{"compound": "TiO₂ in the brookite structure with substitution of 7 Ge for Ti per 8 f.u.", "system": "one special quasirandom structure, stress-free, space group P1", "method": "r2SCAN+rVV10", "remark": "not checked against measurements; the brookite cell's phonons weren't tested", "average Ge–ligand bond length [angstrom]": 1.889, "effective coordination number of Ge": 6, "average Ti–ligand bond length [angstrom]": 1.938, "effective coordination number of Ti": 5.9}
{"compound": "rutile GeO₂", "system": "P42/mnm, stress-free", "method": "r2SCAN+rVV10", "remark": "not checked against measurements", "average Ge–ligand bond length [angstrom]": 1.887, "effective coordination number of Ge": 6}
{"compound": "periodic anatase TiO₂/GeO₂ (001) heterostructure", "system": "period: 1 + 1 cation planes, stress: zero, space group: I4̄m2", "method": "r2SCAN+rVV10", "remark": "not checked against measurements", "average Ge–ligand bond length [angstrom]": 1.889, "shortest Ge–X bond (X = any bonded atom) [angstrom]": 1.887, "effective coordination number of Ge": 6, "maximum germanium offset with respect to its site in the ideal structure [angstrom]": 0.00, "average Ti–ligand bond length [angstrom]": 1.942, "shortest Ti–X bond (X = any bonded atom) [angstrom]": 1.918}